Formula  Symmetry  Theory  Remark  Result
V3P  P4_2/n  rev-vdW-DF2  not checked against measurements  harmonic free energy of formation at 200 °C (from solid V and black phosphorus) -0.633 eV/atom; harmonic free energy of formation at 300 °C (from solid V and black phosphorus) -0.625 eV/atom; harmonic free energy of formation at 400 °C (from solid V and black phosphorus) -0.618 eV/atom
Zr3O  R-3c  optB88-vdW//rev-vdW-DF2  not checked against measurements  harmonic free energy of formation at 200 °C (from solid Zr and O2 gas at 1 bar) -1.376 eV/atom; harmonic free energy of formation at 300 °C (from solid Zr and O2 gas at 1 bar) -1.348 eV/atom; harmonic free energy of formation at 400 °C (from solid Zr and O2 gas at 1 bar) -1.321 eV/atom
α-divanadium carbide  -  rev-vdW-DF2  not checked against measurements  harmonic free energy of formation at 200 °C -0.506 eV/atom; harmonic free energy of formation at 300 °C -0.500 eV/atom; harmonic free energy of formation at 400 °C -0.495 eV/atom
ω-tungsten diboride  -  rev-vdW-DF2  not checked against measurements  harmonic free energy of formation at 200 °C -0.345 eV/atom; harmonic free energy of formation at 300 °C -0.345 eV/atom; harmonic free energy of formation at 400 °C -0.346 eV/atom